At the GGA-PBEsol level, monoclinic tantalum niobium oxide (Ta<sub>2</sub>Nb<sub>4</sub>O<sub>15</sub>) in No. 8 shows a volume of 12.7 Å³/atom.

At the r²SCAN level, hexagonal hafnium carbide (Hf<sub>3</sub>C<sub>2</sub>) in No. 194 shows a volume of 15.1 Å³/atom.